{"formula": "the reaction Ir(CH2CHCH2)3* → Ir(CH2CHCH2)2(CH2CHCH)* + H* on Al/Ir-terminated IrAl(110) precovered with 2.8 CH2CHCH2 per nm²", "case": "1.79 nm² cell", "xc": "rev-vdW-DF2", "remark": "this method missed its lab check on clean surfaces' barriers", "activation energy from the adsorbed reactant [eV]": 0.46, "saddle-point energy with respect to the gaseous reactant [eV]": -0.18}
{"formula": "a proton bound to O at the 180° domain wall on (100) in tetragonal BaTiO3", "case": "with a and b clamped to SrTiO3, charge +1, defect at (0, 0.5, 0.5) of the non-polar parent's cell, one defect per 65 Å² of wall, wall moving held flat", "xc": "HSE06 on r2SCAN+rVV10 geometries", "remark": "not checked against measurements; uncorrected for its images' field, which can attract the wall; may not be converged with the cell's length", "easier-direction activation barrier for a domain-wall step across the defect [eV]": 0.407, "activation energy for the domain wall to step through the defect (harder direction) [eV]": 0.421, "overall migration barrier of the domain wall past the defect in the easier direction [eV]": 0.427, "overall energy barrier for the domain wall to pass the defect, harder direction [eV]": 0.429}